Simulation summary

spin-polarised G0W0 from HSE06 (with PBEsol+U's spin-orbit coupling added) predicts that Hf1 O6 V2 in C2/m has a conduction band edge spin splitting (HSE06+G0W0 with SOC) of 0.00 eV, a HSE06+G0W0 band gap with spin-orbit coupling of 3.40 eV and an offset of the lowest unoccupied d level above the conduction band edge from HSE06-based G₀W₀ including spin-orbit coupling of 0.00 eV.
spin-polarised G0W0 from HSE06 (with r²SCAN+U's spin-orbit coupling added) predicts that VO2(M1) has a conduction band edge spin splitting (HSE06+G0W0 with SOC) of 0.72 eV, a HSE06+G0W0 band gap with spin-orbit coupling of 1.86 eV and an offset of the lowest unoccupied d level above the conduction band edge from HSE06-based G₀W₀ including spin-orbit coupling of 0.00 eV.
spin-polarised G0W0 from HSE06 (with r²SCAN+U's spin-orbit coupling added) predicts that CuTi2O5 in C2/c has a conduction band edge spin splitting (HSE06+G0W0 with SOC) of 0.00 eV, a HSE06+G0W0 band gap with spin-orbit coupling of 3.93 eV and an offset of the lowest unoccupied d level above the conduction band edge from HSE06-based G₀W₀ including spin-orbit coupling of 0.00 eV.
spin-polarised G0W0 from HSE06 (with r²SCAN+U's spin-orbit coupling added) gives Al1 Cr3 Mg2 S8 in R-3m a conduction band edge spin splitting (HSE06+G0W0 with SOC) of 0.00 eV, a HSE06+G0W0 band gap with spin-orbit coupling of 3.50 eV and an offset of the lowest unoccupied d level above the conduction band edge from HSE06-based G₀W₀ including spin-orbit coupling of 0.00 eV.
spin-polarised G0W0 from HSE06 (with r²SCAN+U's spin-orbit coupling added) predicts that As1 Ni1 O3 in P1 has a conduction band edge spin splitting (HSE06+G0W0 with SOC) of 0.00 eV, a HSE06+G0W0 band gap with spin-orbit coupling of 5.42 eV and an offset of the lowest unoccupied d level above the conduction band edge from HSE06-based G₀W₀ including spin-orbit coupling of 0.00 eV.
spin-polarised G0W0 from HSE06 (with r²SCAN+U's spin-orbit coupling added) gives VB2O4 in C2/c a conduction band edge spin splitting (HSE06+G0W0 with SOC) of 0.00 eV, a HSE06+G0W0 band gap with spin-orbit coupling of 6.10 eV and an offset of the lowest unoccupied d level above the conduction band edge from HSE06-based G₀W₀ including spin-orbit coupling of 0.00 eV.